First-principles data

BaBe8As2P4 (I-4m2) / Boltzmann equation in r²SCAN+rVV10 (remark: without scattering by electrons) / κ$_L$,max/κ$_L$,min (r2SCAN+vdW, 300 K) 3.8 / lattice thermal conductivity along the least conductive direction at 300 K (dispersion-corrected r2SCAN) 2.63 W/(m K) / average lattice thermal conductivity at 300 K from the Boltzmann transport equation with r2SCAN 7.46 W/(m K)
monoclinic HgMg$_2$Te$_3$ (Cc, monoclinic) / Boltzmann equation in r²SCAN+rVV10 / κ$_L$,max/κ$_L$,min (r2SCAN+vdW, 300 K) 1.3 / lattice thermal conductivity along the least conductive direction at 300 K (dispersion-corrected r2SCAN) 1.01 W/(m K) / mean phonon Γ/ω (r2SCAN+vdW, 300 K) 2.9 % / average lattice thermal conductivity at 300 K from the Boltzmann transport equation with r2SCAN 1.17 W/(m K)
NiPtS2Cl2 (P2/m) / Boltzmann equation in r²SCAN+rVV10 (remark: without scattering by spins) / κ$_L$,max/κ$_L$,min (r2SCAN+vdW, 300 K) 20.4 / r2SCAN BTE phonon thermal conductivity κ$_{ph}$ in the direction of poorest heat conduction at 300 K 1.18 W/(m K) / average lattice thermal conductivity at 300 K from the Boltzmann transport equation with r2SCAN 15.08 W/(m K)